Calculated properties

When TiWCrC3 (P3m1) is calculated with HSE06, the frequency of the lowest Γ-point optical mode (negative values denote imaginary frequencies) is 61.14 cm^-1.
We ran PBEsol+DMFT on K2PdH6 (Fm-3m, cubic) and found that its largest lasting magnetic moment of any d shell in the paramagnetic regime is 0.000 Bohr magnetons and its highest instantaneous on-site magnetic moment of the d electrons is 0.836 Bohr magnetons.
When CaHf2Pt3 (P4/mmm, tetragonal) is calculated with HSE06 (remark: doubtful: it includes the strain energy of another functional's geometry), the formation enthalpy is -1.11 eV/atom.
We ran HSE06 on HfNbO4 (I41md, tetragonal) and found that its V/N is 12.2 Å³/atom.
When Zr2AuB2 (Cmmm, orthorhombic) is calculated with PET-OMAD-S (machine-learned potential), the polycrystalline shear modulus in the Voigt-Reuss-Hill approximation is 84.57 GPa, the E_VRH is 214.8 GPa, the Poisson's ratio (Voigt–Reuss–Hill average) is 0.270, the polycrystalline longitudinal sound velocity is 5.288 km s⁻¹, the polycrystalline shear wave velocity is 2.969 km s⁻¹ and the Debye temperature (elastic) is 409.3 K.
We ran PET-MAD-S 1.6 (machine-learned potential) on LaYGeSe (R3m, rhombohedral) and found that its polycrystalline shear modulus in the Voigt-Reuss-Hill approximation is 35.77 GPa, its E_VRH is 88.93 GPa, its elastic constant C11 is 101.3 GPa, its elastic constant C12 is 28.97 GPa, its elastic constant C13 is 39.79 GPa and its elastic constant C33 is 99.94 GPa.
We ran HSE06 on Sr2Au (Pnnm, orthorhombic) (+2.4% biaxial (010) strain at constant perpendicular cell length) and found that its computed band gap Eg is 0.00 eV.
When SrTa2O6 (P-31m) is calculated with GW (G₀W₀@r2SCAN), the computed direct gap Eg,dir is 6.436 eV. Experiment gives SrTa2O6 (orthorhombic, Pnma) a band gap of 4.4 eV.
We ran r²SCAN on BaLaS2F (P4/nmm, tetragonal) and found that its formation enthalpy is -2.96 eV/atom.
We ran HSE12s on Cd2MgSeTe2 (Cm, monoclinic) and found that its computed band gap Eg is 1.96 eV.
We ran PBEsol on HSE06 bands + SOC on chalcopyrite ZnSiN2 and found that its μh (⊥ c, 300 K) is 46.11 cm²/(V s), its hole drift mobility μp (∥ c, T = 300 K) is 42.76 cm²/(V s), its average μh in the strain plane at 300 K is 46.11 cm²/(V s) and its 300 K hole mobility in the direction normal to the strained plane is 42.76 cm²/(V s).
When TiAg2Zn (I4/mmm) is calculated with revTPSS, the formation enthalpy is -0.03 eV/atom.
When Sc4La3BiO12 (P1, triclinic) (+2% (001) biaxial strain) is calculated with PBEsol, the ε(0) is 36.8.
When Cu2In2STe3 (C2, monoclinic) is calculated with mBEEF (remark: doubtful: it includes the strain energy of another functional's geometry), the formation enthalpy is -0.38 eV/atom.
When KNbSe3 (R-3, rhombohedral) is calculated with MACE-MPA-0 (machine-learned potential) (remark: doubtful), the frequency of the lowest Γ-point optical mode (negative values denote imaginary frequencies) is 11.15 cm^-1.
We ran r²SCAN on InAlSe3 (R32) (on the lattice of InAlS3) and found that its ⟨dNN⟩ is 2.459 Å and its mean distance between the selenium site and the 4 closest atoms is 2.533 Å.
We ran GAM on Cd2GeSiN4 (I-4, tetragonal) and found that its bulk modulus K is 142 GPa.
We ran HSE12s+SOC on Sc4Mo4Sn3Ge (I4mm, tetragonal) and found that its computed band gap Eg is 0.00 eV.
When CrAl2 (P6/mmm, hexagonal) is calculated with LDA, the formation enthalpy is 0.06 eV/atom.
When AgAu2TeSe3I (Cm) (+3% uniaxial strain along [001]) is calculated with rev-vdW-DF2 (remark: doubtful: it relaxed to a cell whose proportions differ from the given one's by over 8%; without LO-TO splitting), the highest optical phonon frequency at Γ is 203 cm^-1.
We ran PET-OMat-S (machine-learned potential) on B4PAs2Sb (Pmm2, orthorhombic) (+0.5% (100) biaxial strain) and found that its V/N is 14.5 Å³/atom.
We ran r²SCAN on Rh2In3 (P-3m1, trigonal) (-2.4% strain applied along the [0001] axis) and found that its density of states within about 0.2 eV of the Fermi energy is 0.624 states/eV per atom, its ΔE vs. the undeformed cell is 7.329 meV/atom and its stress along the uniaxial loading direction (positive for tension) is -5.332 GPa.
We ran r2SCAN+SOC on YPdAu4 (R3m, rhombohedral) and found that its computed band gap Eg is 0.00 eV.
When quaternary Heusler MnCoNiSn (+1% biaxial (001) strain at constant perpendicular cell length) is calculated with LDA, the computed band gap Eg is 0.00 eV.
We ran HSE06 on V2TiSiC4 (P3m1, trigonal) (+2.25% uniaxial deformation along [0001], cell otherwise fixed) and found that its density of states within about 0.2 eV of the Fermi energy is 0.296 states/eV per atom, its ΔE vs. the undeformed cell is 6.156 meV/atom and its stress along the uniaxial loading direction (positive for tension) is 7.610 GPa.
When In3AlSbPAs2 (Cm, monoclinic) is calculated with PBEsol, the Debye temperature (elastic) is 256.5 K.
When Hf3Ru2Ni (P4/mmm) is calculated with r²SCAN, the ρ is 13.34 g/cm³, the ⟨dNN⟩ is 2.772 Å, the a is 3.211 Å, the c is 9.614 Å and the mean distance between the nickel site and the 8 closest atoms is 2.753 Å.
We ran vdW-DF2 on Zr2Hf3TiO2 (Imm2, orthorhombic) and found that its V/N is 17.8 Å³/atom.
When ilmenite-type MnNiO3 (-1% (0001) biaxial strain) is calculated with PET-OMat-S (machine-learned potential), the V/N is 9.8 Å³/atom.
We ran DD-r2SCANH on zinc blende BeO and found that its computed band gap Eg is 10.79 eV. Experiment gives BeO (P63mc) a band gap of 10.5 eV.
We ran optPBE-vdW on GeCSi6 (Pm, monoclinic) and found that its density of states within about 0.4 eV of the Fermi energy is 0.090 states/eV per atom, its max. Γ phonon freq. (computed cell) is 655.1 cm^-1 and its energy of mixing ΔE_mix (reference states: GeSi3 and CSi3, both in space group P2/m) is 13.81 meV/atom.
We ran PET-OMAD-S (machine-learned potential) on RuCu (P4/mmm, tetragonal) and found that its formation enthalpy is 0.40 eV/atom.